Calculated properties

Crystal & Symmetry & Method & Average distance between Br and its 6 nearest neighbours [Å] & Average distance between I and its 6 nearest neighbours [Å] \\
\hline
Rb6Cl2IBr3 & C2, #5 & r²SCAN & 3.463 & 3.584 \\